| Compound | System | Functional | Remark | E$_{seg}$ vs. substitutional solute in bulk Cu (E$_{seg}$ < 0: segregation favored) [eV] |
|---|---|---|---|---|
| Ge at the Σ5 (001) twist grain boundary in fcc Cu | substituting on the most open Cu site, one solute atom per 0.64 nm² | DFT (r2SCAN) | this method missed its lab check | -0.14 |